Computed values

Formula	Symmetry	System	observed	Theory	Remark	Result
θ-TaN	P-6m2	partner: Ni(111)	-	r2SCAN	-	W_adh with Ni(111) (DFT, r²SCAN) 5.50 J/m^2; ratio of work of adhesion to work of cohesion for the interface with Ni(111) (DFT-r2SCAN) 1.29
Fm-3m KF(100) on Immm Rb2PtS2(001)	-	-	-	r2SCAN+rVV10	-	work of separation W_sep 0.436 J/m^2; shortest interatomic distance across the interface 2.85 Å; interfacial dipole energy 1.46 eV
Sc5W2AlB8C2	P-6m2	-	-	r2SCAN+rVV10	-	cell volume per atom 10.9 Å3/atom
rock-salt indium monoarsenide	Fm-3m	-	-	r2SCAN	-	net spin moment 0.00 Bohr magnetons per atom
CaZrO3 (010) (Pnma)/ZrO2 (001) (P42/nmc) interface	-	-	-	r2SCAN+rVV10 with HSE06 band edges	-	hole barrier from CaZrO3 into ZrO2 0.171 eV; electron barrier from ZrO2 into CaZrO3 0.112 eV
Xe (110) (Fm-3m)/CuInS2 (110) (I-42d) interface	-	-	-	r2SCAN+rVV10 with HSE06 band edges	-	hole barrier from Xe into CuInS2 -2.65 eV; electron barrier from CuInS2 into Xe 3.13 eV
NaBr (110) (Fm-3m)/CdSiAs2 (101) (I-42d) interface	-	-	-	r2SCAN+rVV10 with HSE06 band edges	-	hole barrier from NaBr into CdSiAs2 -2.21 eV; electron barrier from CdSiAs2 into NaBr 1.67 eV
zinc-blende GaAs	F-43m	-	density = 5.32 g/cm³ (zincblende, 300 K), cohesive energy = 3.25 eV per atom (zincblende)	r2SCAN	-	density ρ 5.28 g/cm3; formation energy with respect to competing phases -454 meV/atom; cohesive energy per atom 3.31 eV per atom
ScSb (100) (Fm-3m)/ZnS (110) (F-43m) stack	-	-	-	r2SCAN+rVV10	this method failed a lab check: work of separation	work of separation W_sep 0.384 J/m^2
PbSe (100) (Fm-3m)/ZrO2 (111) (Fm-3m) stack	-	-	-	r2SCAN+rVV10	-	work of separation W_sep 0.482 J/m^2; shortest interatomic distance across the interface 2.57 Å; interfacial dipole energy -0.492 eV
Mg3PN	Pm-3m	-	-	r2SCAN	-	compression modulus 100 GPa
ZnSe (110) (F-43m)/Rb2Se (110) (Fm-3m) stack	-	-	-	r2SCAN+rVV10	-	work of separation W_sep 0.590 J/m^2; shortest interatomic distance across the interface 2.39 Å; interfacial dipole energy 2.31 eV
In0.9375Ga0.0625As/In0.3125Al0.6875As0.375Sb0.625 on InP(001)	-	-	-	HSE06 + spin-orbit coupling	-	electron barrier from In0.9375Ga0.0625As into In0.3125Al0.6875As0.375Sb0.625 1.16 eV; computed energy gap of In0.9375Ga0.0625As 0.346 eV; computed energy gap of In0.3125Al0.6875As0.375Sb0.625 1.17 eV
SnO2 (110) (P42/mnm)/Sr2Nb2O7 (010) (Cmc21) interface, lattice match 2	-	-	-	r2SCAN+rVV10 with HSE06 band edges	-	hole barrier from SnO2 into Sr2Nb2O7 -1.33 eV; electron barrier from Sr2Nb2O7 into SnO2 -2.53 eV
ScSb (100) (Fm-3m)/Ba4Sb2O (001) (I4/mmm) stack	-	-	-	r2SCAN+rVV10	this method failed a lab check: work of separation	work of separation W_sep 0.504 J/m^2
RbF (100) (Fm-3m)/Ta3N5 (001) (Cmcm) stack	-	-	-	r2SCAN+rVV10	-	work of separation W_sep 0.978 J/m^2; shortest interatomic distance across the interface 2.07 Å; interfacial dipole energy -2.13 eV
SrSnO3 (010) (Pnma)/PbZrO3 (001) (Pbam) stack	-	-	-	r2SCAN+rVV10	-	work of separation W_sep 2.67 J/m^2; shortest interatomic distance across the interface 2.06 Å; interfacial dipole energy -1.20 eV
ZrO2 (100) (P42/nmc)/ZnGeN2 (010) (Pna21) interface	-	-	-	r2SCAN+rVV10 with HSE06 band edges	-	hole barrier from ZrO2 into ZnGeN2 -1.80 eV; electron barrier from ZnGeN2 into ZrO2 0.626 eV
CdBr2 (0001) (P63mc) [4H polytype] contacted by HfTe2 (0001) (P-3m1)	-	-	-	r2SCAN+rVV10 with HSE06 band edges	this method failed a lab check: a barrier's change between two metals on one substrate	electron barrier height 0.888 eV; hole barrier height 3.00 eV
Ga2ZnGeP4(001) surface	P-42m	-	-	r2SCAN	may be polar	surface energy 1.08 J/m^2
LuVO4 (110) (I41/amd)/SnO2 (100) (P42/mnm) stack, lattice match 2	-	-	-	r2SCAN+rVV10	-	work of separation W_sep 2.18 J/m^2; shortest interatomic distance across the interface 1.91 Å; interfacial dipole energy -0.857 eV
Fm-3m Ir(100) on Fm-3m LiH(100), fit 2	-	-	-	r2SCAN+rVV10	-	shortest interatomic distance across the interface 1.66 Å; interfacial dipole energy 4.17 eV
In (101) (I4/mmm)/CuI (110) (F-43m) stack	-	-	-	r2SCAN+rVV10	this method failed a lab check: work of separation	work of separation W_sep 0.515 J/m^2
CdS (110) (F-43m)/Dy2O3 (110) (Ia-3) stack	-	-	-	r2SCAN+rVV10	-	work of separation W_sep 0.761 J/m^2; shortest interatomic distance across the interface 2.17 Å; interfacial dipole energy 1.63 eV